Computed values

La4BiAs2Te [#10], neutral bismuth-site vacancy, simulation box of 32 atoms by AM05 => density of states within about 0.4 eV of the Fermi energy 0.481 states/eV per atom
HfV6Ga6 [#71], neutral gallium-site vacancy (7-fold site), vs. pure elements, 26 atoms/cell by BEEF-vdW (remark: doubtful: it includes the strain energy of another functional's geometry) => ΔEf 2.3 eV
Ta3Ti2VC6 [#2] by mBEEF => density of states within about 0.4 eV of the Fermi energy 0.347 states/eV per atom
Zr8Au [I4/mmm], (001) surface, 8.4 Å film by EV93 => density of states within about 0.2 eV of the Fermi energy 1.028 states/eV per atom